DFT results

Sb_Te (next to 4 Hg) in Hg2ZnTe3 (I-4m2) (substituted fraction x = 1/15) was studied in DFT-r2SCAN, where its unit-cell parameter a equals 4.514 Å, its c-axis length equals 19.39 Å, its mean distance between the dopant and its 4 nearest neighbours equals 2.714 Å and its per-atom volume change ΔV/V_0 equals -0.327 %.
Br substituting for I (site 2 of 2) in a sheet of Bi2SSeI2 (1 in 12) was studied in DFT-HSE06, where its unit-cell parameter a equals 4.214 Å, its unit-cell parameter b equals 7.448 Å, its thickness t measured between outermost atomic centres equals 3.976 Å, its mean distance between the dopant and its 3 nearest neighbours equals 3.102 Å and its ΔA_atom/A_atom equals -0.383 %.
Se substituting for Te (site 6 of 7) in W2Mo2STe7 (P1) (1 in 14) was studied in r2SCAN+rVV10, where its unit-cell parameter a equals 3.473 Å, its unit-cell parameter b equals 6.008 Å, its c-axis length equals 14.53 Å, its mean distance between the dopant and its 3 nearest neighbours equals 2.546 Å and its per-atom volume change ΔV/V_0 equals -1.027 %.
Within DFT-r2SCAN, Sn_P in rhabdophane-type lanthanum orthophosphate (substituted fraction x = 1/6) is found to have a unit-cell parameter a of 7.261 Å, a c-axis length of 6.648 Å, a mean distance between the dopant and its 4 nearest neighbours of 1.930 Å and a per-atom volume change ΔV/V_0 of 3.608 %.
ScTiNi (P-62m) was studied in DFT-PBEsol, where its unit-cell parameter a equals 6.271 Å, its c-axis length equals 4.314 Å, its mass density equals 5.138 g/cm^3, its ⟨d_NN⟩ equals 2.461 Å and its closest atom–atom distance equals 2.361 Å.
Within DFT-HSE06, S substituting for Se (next to 3 Ba, 2 Ca and 1 Sr) in Ba2SrCaSe4 (P2/m) (1 in 24) is found to have a unit-cell parameter a of 7.788 Å, a unit-cell parameter b of 4.499 Å, a c-axis length of 7.807 Å, a mean distance between the dopant and its 6 nearest neighbours of 3.131 Å and a per-atom volume change ΔV/V_0 of -0.433 %.
Within DFT-r2SCAN, Ta7Ru6B8 (P6/m) is found to have a unit-cell parameter a of 9.523 Å and a c-axis length of 3.105 Å.
Within DFT-r2SCAN, Sr substituting for Ba in BaScAuSe3 (Cmcm) (1 in 6) is found to have a unit-cell parameter a of 4.126 Å, a unit-cell parameter b of 14.02 Å, a c-axis length of 10.48 Å, a mean distance between the dopant and its 10 nearest neighbours of 3.384 Å and a per-atom volume change ΔV/V_0 of -0.801 %.
N_O (next to 1 Ti) in Sr3Ti2O6 (I4/mmm) (16.7% N doping) was studied in DFT-r2SCAN, where its unit-cell parameter a equals 3.913 Å, its c-axis length equals 20.28 Å, its average nearest-neighbor distance at the doped site equals 1.799 Å and its per-atom volume change ΔV/V_0 equals 1.277 %.
Within r2SCAN+D3(BJ), In2SeS (P2/m) (remark: doubtful: a label or description may not fit the structure that was computed) is found to have a unit-cell parameter a of 4.586 Å, a unit-cell parameter b of 4.035 Å and a c-axis length of 10.87 Å.
Within DFT-r2SCAN, Sb substituting for Nb in NbIr (P4/mmm) (1 in 16) is found to have a unit-cell parameter a of 2.868 Å, a c-axis length of 3.869 Å, a mean distance between the dopant and its 12 nearest neighbours of 2.863 Å and a per-atom volume change ΔV/V_0 of 0.486 %.
Within DFT-PBEsol, Hf substituting for Ti (11-fold site) in TiMnGe (Ima2) (1 in 12) is found to have a unit-cell parameter a of 7.187 Å, a unit-cell parameter b of 10.92 Å, a c-axis length of 6.351 Å, a mean distance between the dopant and its 11 nearest neighbours of 2.744 Å and a per-atom volume change ΔV/V_0 of 1.023 %.
Within DFT-r2SCAN, W_Ni in FePt2Ni (P4/mmm) (substituted fraction x = 1/8) is found to have a unit-cell parameter a of 3.848 Å, a c-axis length of 3.693 Å, a mean distance between the dopant and its 12 nearest neighbours of 2.708 Å and a per-atom volume change ΔV/V_0 of 1.070 %.
Within DFT-r2SCAN, Sb_Cu in cuprite copper(I) oxide (substituted fraction x = 1/16) is found to have a unit-cell parameter a of 4.324 Å, a mean distance between the dopant and its 2 nearest neighbours of 2.249 Å and a per-atom volume change ΔV/V_0 of 4.947 %.
W2Mo2GeSi7 (P4mm) was studied in DFT-r2SCAN, where its unit-cell parameter a equals 3.222 Å and its c-axis length equals 15.71 Å.
BaThP2O8 (C2/c) was studied in DFT-r2SCAN, where its unit-cell parameter a equals 12.75 Å, its unit-cell parameter b equals 5.455 Å and its c-axis length equals 9.557 Å.